formula & system & method & length of its Si-O bond to the surface (before the kick) [Å] & mean Si-Cl bond length within the group (before the kick) [Å] & total Bader charge of the group (before the kick) [e] & Bader charge of the kicked Si (before the kick) [e] & mean Bader charge of the O bonded to it (before the kick) [e] \\
\hline
α-quartz SiO$_{2}$(0001) with 9.7 geminal silanols per nm², then OH replaced by Cl at 9.7 per nm² & recoil ejection of SiCl3 from the surface, SiCl$_{3}$ recoiling as a unit along the outward normal, bound to the surface by 1 Si–O bond, its Si initially 1.94 Å below the uppermost atom, 1.44 nm² supercell at 0 K & r²SCAN & 1.60 & 2.01 & 0.80 & 2.99 & -1.62 \\